{"compound": "Mg₂RhAu₄", "space_group": "I4/mmm", "system": "neutral vacant Rh site, 28-atom host supercell", "method": "DFT-PBEsol", "DOS within ~0.4 eV of E_F [states/eV per atom]": 0.335}
{"compound": "YSc2CuAl3Ge2", "space_group": "Amm2", "system": "(010) surface, 5.9 Å film", "method": "DFT-PBEsol", "E_surf [J/m^2]": 1.36}